Crystal, System, Theory, Remark, Quadrupole coupling C_Q of ⁷¹Ga [MHz]
glassy InGaZnO4, "Ga atom (bonded to 4 O at 1.81 to 1.91 Å), defect-free, quenched sample 3", r2SCAN with semicore states, such values missed their lab check; a learned potential made the glass, 22.7
amorphous InGaO_x (In/Ga = 1/1), "Ga atom (bonded to 5 O; 3.61 Å from the defect) at interstitial H (charge -1; as H on metal; nearest metals Ga at 1.7 Å, In at 2.0 Å, Ga at 3.3 Å, In at 3.3 Å and In at 3.4 Å)", HSE06 on r2SCAN geometries, such values missed their lab check; a learned potential made the glass; usually not the lowest form at this charge, 21.6